formula, symmetry, case, theory, result
(001) rock-salt lithium chloride surface, "Fm-3m, #225", 10.2 Å thick, GGA-PBE, valence band maximum below the vacuum level 7.07 eV
monoclinic platinum palladium nickel silicide PtPdNi2Si4, "Pm, #6", -, GGA-PBE, electronic density of states near the Fermi level (within about 0.4 eV) 0.304 states/eV per atom